Simulation summary

Compound & System & Functional & Remark & Result \\
\hline
RuH2(PF3)4* dissociation into RuH2(PF3)3* and PF3* on Ru(0001) with 5.7 preadsorbed CO per nm² & slab area 1.59 × 10⁻¹⁴ cm² per cell & rev-vdW-DF2 & this method missed its lab check on clean surfaces' barriers; further bonds break past the saddle & Ea of the reverse step, with the products adsorbed apart as the reference 1.79 eV; transition-state energy relative to the gas-phase reactant -1.73 eV \\
dissociation of adsorbed MoF into adsorbed Mo and F on Mo(110) with 8.9 preadsorbed C atoms per nm² & slab area 1.12 × 10⁻¹⁴ cm² per cell & r2SCAN+rVV10//rev-vdW-DF2 & the same calculation in rev-vdW-DF2 missed its lab check on clean surfaces' barriers; the surface itself rearranges; the layer rearranges into a lower form than its reference; the layer has a lower arrangement that the search missed; the barrier may be too high, as the path starts above the reactants' lowest state; the layer rearranges into a higher form than its reference, and a lower one may exist; may include a further rebuilding of the surface; the barrier may be too low, as DFT didn't follow the whole path & Ea of the reverse step, with the products adsorbed apart as the reference 1.34 eV \\
HCl_ad → Cl_ad + H_ad on MoSi2(112) (tetragonal, Si termination, preadsorbed N at 9.7 nm⁻²) & slab area 1.24 × 10⁻¹⁴ cm² per cell & rev-vdW-DF2 & this method missed its lab check on clean surfaces' barriers; the surface itself rearranges; the layer rearranges into a lower form than its reference; the layer has a lower arrangement that the search missed; the barrier may be too high, as the path starts above the reactants' lowest state; may include a further rebuilding of the surface & Ea of the reverse step, with the products adsorbed apart as the reference 2.70 eV \\
dissociation of adsorbed SiH into H* and Si* on Rh(211) at a Si precoverage of 20.6 nm⁻² & slab area 1.07 × 10⁻¹⁴ cm² per cell & r2SCAN+rVV10//rev-vdW-DF2 & the same calculation in rev-vdW-DF2 missed its lab check on clean surfaces' barriers; the surface itself rearranges; the layer rearranges into a lower form than its reference; an adsorbed state may be short-lived; the layer has a lower arrangement that the search missed; the barrier may be too high, as the path starts above the reactants' lowest state; counts from the reactant's rearranged layer; the top may be too high, as its layer is in a higher form than the reactant's; a lower path, on which other bonds change too, may exist; the slab's lower magnetic state isn't used & Ea of the reverse step, with the products adsorbed apart as the reference 0.94 eV \\